DFT results

Ba3Sr4Ge13 (barium strontium germanide) (P3)
functional: DFT-r2SCAN
magnetic moment: 0.0 μB per atom

LiRuO3 (R-3)
functional: DFT-r2SCAN
magnetic moment: 0.0 μB per atom